Calculated properties

At the r2SCAN+rVV10 level, Cs₂SnS₃ (C2/m) shows a second-order elastic constant C11 of 28.0 GPa, a second-order elastic constant C12 of 5.6 GPa, a second-order elastic constant C13 of 14.3 GPa, a second-order elastic constant C22 of 36.9 GPa, a second-order elastic constant C23 of 7.3 GPa and a second-order elastic constant C33 of 40.7 GPa.
According to r²SCAN, Sc₂ZnAs (Amm2) has a second-order elastic constant C11 of 173 GPa, a second-order elastic constant C12 of 76.2 GPa, a second-order elastic constant C13 of 35.1 GPa, a second-order elastic constant C22 of 135 GPa, a second-order elastic constant C23 of 53.3 GPa and a second-order elastic constant C33 of 192 GPa.